{"compound": "Ge₂SSe", "space_group": "P2₁/m, #11", "system": "atomically thin sheet, thickness 1 layer", "method": "rev-vdW-DF2", "E_vac − E_CBM [eV]": 3.48}
{"compound": "InAl₂P₂As(1 0 0)", "space_group": "Imm2, #44", "system": "thickness t = 8.0 Å", "method": "r2SCAN+D3(BJ)", "E_vac − E_CBM [eV]": 4.09}
{"compound": "germanium(1 1 1)", "system": "H-capped slab of thickness 10.0 Å", "method": "DFT (r2SCAN)", "E_vac − E_CBM [eV]": 4.07}
{"compound": "zinc-blende aluminum monophosphide(1 1 0)", "space_group": "F4̄3m, #216", "system": "thickness t = 5.8 Å", "method": "RPBE+D3", "E_vac − E_CBM [eV]": 5.06}
{"compound": "Mg₅S₃Se₂(0 1 0)", "space_group": "Cm, #8", "system": "thickness t = 8.2 Å", "method": "DFT (PBE)", "E_vac − E_CBM [eV]": 3.26}
{"compound": "InSc₂BN₄(0 1 0)", "space_group": "Cm, #8", "system": "thickness t = 8.6 Å", "method": "DFT (PBEsol)", "remark": "doubtful: the cells may differ in a second way, such as a distortion that only some of them made, so their differences needn't come from the stated change", "E_vac − E_CBM [eV]": 2.64}
{"compound": "BiSbSeTe₂", "space_group": "Pm, #6", "system": "atomically thin sheet, thickness 1 layer", "method": "PBE+D3(BJ)", "remark": "doubtful", "E_vac − E_CBM [eV]": 4.38}
{"compound": "MgZnSSe(112̄0)", "space_group": "P3m1, #156", "system": "thickness t = 4.1 Å", "method": "DFT (PBE)", "E_vac − E_CBM [eV]": 3.25}